DFT results

## (100) Ga4AlP4As surface (I-4m2), 3.9 Å film
HSE12 results
calculated electronic band gap: 3.0 eV